{"formula": "Zn8TeSe7", "sg": "P-4m2", "xc": "r2SCAN", "E_f [eV atom⁻¹]": -0.8}